Calculated properties

| crystal | symmetry | functional | remark | formation energy per atom [eV per atom] | measured |
|---|---|---|---|---|---|
| Ti3C2N | I4/mmm | SevenNet-l3i5 (machine-learned potential) | - | -1.2 | - |
| tetragonal P1 Sr1 Zn2 | I4̄m2 | PET-OMat-S (machine-learned potential) | - | -0.4 | - |
| Pd3AuInSn | P3m1 | N12 | - | -0.5 | - |
| Al4S4TeSe | Imm2 | DFT (LDA) | doubtful: it includes the strain energy of another functional's geometry | -1.0 | - |
| orthorhombic Ca1 Ga2 Se2 Te2 | Cccm | rev-vdW-DF2 | - | -0.9 | - |
| monoclinic Hf1 Hg1 La1 Sb3 | P2₁/m | DFT-r2SCAN | - | -0.7 | - |
| tetragonal Ga2 Mg1 N4 Si1 | I4̄2m | MACE-MPA-0 (machine-learned potential) | - | -0.9 | - |
| NbVIr2 | P4/mmm | DFT-HSE06 | doubtful: it includes the strain energy of another functional's geometry | -0.6 | - |
| tetragonal Al2 Hf2 Ni3 Pd1 | P4̄m2 | DFT-HSE06 | - | -0.7 | - |
| cubic Al1 In1 Zr6 | Pm3̄ | SevenNet-l3i5 (machine-learned potential) | - | -0.2 | - |
| cubic Ba1 Nb1 O6 Sr1 Zr1 | F4̄3m | DFT-PBEsol | - | -3.1 | - |
| orthorhombic dimolybdenum nitride | Pnnm | OFR2 | doubtful: it includes the strain energy of another functional's geometry | -0.4 | Mo2N (phase not stated): formation enthalpy = -19.5 kcal/mol (298.15 K, combustion calorimetry) |
| rhombohedral Mg3 O8 Si2 Zn1 | R3̄m | SevenNet-l3i5 (machine-learned potential) | - | -2.5 | - |
| tetragonal Ca1 Pt1 Zn2 | P4/mmm | rev-vdW-DF2 | - | -0.4 | - |
| cubic La1 O6 Os1 Ra2 | Fm3̄m | r²SCAN+rVV10 | not the ground state | -2.7 | - |
| rhombohedral Cd1 Hg1 Se5 Zn3 | R3m | DFT-PBEsol | - | -0.5 | - |
| cubic copper germanide | Pm3̄m | PET-OMAD-S (machine-learned potential) | - | 0.0 | - |
| orthorhombic B4 Ga1 P4 Sb1 | Imm2 | optPBE-vdW | - | -0.1 | - |
| tetragonal Ba1 Ga2 Pt1 Zn1 | I4̄m2 | DFT-HSE06 | - | -0.6 | - |
| monoclinic As1 H4 Sb3 Sr4 | Cm | DFT-r2SCAN | - | -0.7 | - |
| CdC2N2Se2 | C2/c | DFT-PBEsol | - | 0.3 | - |
| Cs2K2ZnP2 | R-3m | DFT (LDA) | - | -0.4 | - |
| orthorhombic C1 N1 | Pnnm | DFT-r2SCAN | - | 0.3 | - |
| rhombohedral In3 N7 Sc4 | R3m | r²SCAN+SOC | doubtful: it includes the strain energy of another functional's geometry | -1.2 | - |
| AgZn2AlO4 | I-42m | TPSS | doubtful: it includes the strain energy of another functional's geometry | -1.6 | - |
| tetragonal Mo1 Rh1 Zr2 | P4/mmm | DFT-HSE06 | doubtful: it includes the strain energy of another functional's geometry | -0.5 | - |
| Sc6SnSiO2 | Fm-3m | DFT (LDA) | - | -1.8 | - |
| Cs2Ga2As2O | C2/m | SCAN | doubtful: it includes the strain energy of another functional's geometry | -1.0 | - |
| rhombohedral Au5 Pd1 | R32 | SevenNet-l3i5 (machine-learned potential) | - | 0.0 | - |
| YZrSnC | P-6m2 | DFT-r2SCAN | - | -0.8 | - |
| orthorhombic Cl2 F2 Pd1 Rb2 | Pmm2 | TM | - | -1.9 | - |
| In3S | R-3m | DFT-r2SCAN | - | -0.3 | - |